Within r²SCAN, ZrMn2C2 (space group P-3m1) is found to have a net magnetic moment μ of 0.00 μB per atom.
VPd5Au2 (space group I4/mmm) was studied in r²SCAN, where its net magnetic moment μ equals 0.00 μB per atom.
Within r²SCAN, Y2MgRhO6 (space group P21/c) is found to have a net magnetic moment μ of 0.00 μB per atom.
Within r²SCAN, Li2NpSe3 (space group Cmmm) is found to have a net magnetic moment μ of 0.00 μB per atom.
Within r2SCAN+rVV10, C20H12CuN2O4 (space group P21/c) is found to have a net magnetic moment μ of 0.00 μB per atom.
V2Zn2Ga (space group Cmcm) was studied in r²SCAN, where its net magnetic moment μ equals 0.00 μB per atom.
Within r²SCAN, Co2Pd2Pt3 (space group C2/m) is found to have a net magnetic moment μ of 0.83 μB per atom.
Within r²SCAN, Y2ScMg6 (space group P6/mmm) is found to have a net magnetic moment μ of 0.02 μB per atom.
Within r²SCAN, TaCrFe4 (space group P-3m1) is found to have a net magnetic moment μ of 0.89 μB per atom.
Within r2SCAN+U+rVV10, Na6CoBr8 (space group R-3m) is found to have a net magnetic moment μ of 0.00 μB per atom.
Within r²SCAN, V3Al2 (space group C2/c) is found to have a net magnetic moment μ of 0.00 μB per atom.
Within r2SCAN+U+rVV10, Na3VBr6 (space group C2) is found to have a net magnetic moment μ of 0.20 μB per atom.
Within r²SCAN, CoNi2Rh (space group Pmm2) is found to have a net magnetic moment μ of 1.09 μB per atom.
Within r²SCAN, Th3Al2 (space group P4/mbm) is found to have a net magnetic moment μ of 0.00 μB per atom.
CsMn(SCN)3 (space group P21/c) was studied in r²SCAN, where its net magnetic moment μ equals 0.00 μB per atom.
TaV2Pt (space group P42/mmc) was studied in r²SCAN, where its net magnetic moment μ equals 0.00 μB per atom.